{"compound": "A-lanthanum oxide", "system": "Si-for-La substitution (Si(La)), charge 0, spin 1/2, about Cs symmetry, nucleus: La with 7 O at 2.33 to 2.84 Å, 3.8 Å from the atom with the most spin", "method": "PBEsol on HSE06 geometries", "remark": "hardly checked against measurements for such a metal; this charge is never the stable one; probably depends on the cell's size; the orbital term is left out, and may be large; the isotropic part lacks core polarization", "¹³⁹La isotropic hyperfine coupling constant [MHz]": 62.4, "anisotropic HF constant b of ¹³⁹La (defined by A∥ = a + 2b) [MHz]": 5.66}